Simulation summary

Σ17(223) grain boundary in Cu with Si at interstitial sites 1 and 2 by r²SCAN (our DFT code, relaxing) → per-defect segregation energy -0.0568 eV, grain boundary energy 0.645 J/m2, excess volume per unit grain boundary area 1.02 Å, grain boundary specific resistivity 0.3829 fΩ m²
oxygen on a monolayer of Pd on Os(0001) at +1.6% strain by PET-MAD (a learned potential) → adsorption energy of atomic oxygen at 1/4 monolayer coverage -1.90 eV, energy of adsorption of additional oxygen from 1/4 up to 1/2 monolayer coverage -1.26 eV, E_ads(O) from 1/2 to 1 ML -0.103 eV, out-of-plane O vibration frequency at 1/4 monolayer 439 cm^-1
Ge jump along the O-Si⁴⁺-O unit around site 20 (Si-O-Si bond angles of 140° and 144°) in model D of the Si(110)-SiO2 interface at a strain of -5.0% by HSE06 (CP2K, on a learned potential's structure) → energy of formation relative to the atom in the silicon crystal 5.90 eV, Em 0 eV
Se for Ge in plane 3 (site 5, with 2 Ge and 2 Si as neighbours) at a contact of amorphous Ti0.50(Si,Ge)0.50 on Si0.5Ge0.5, wide sample 7 by PET-MAD (a learned potential, unrelaxed) → ΔE_seg (bulk reference) -0.578 eV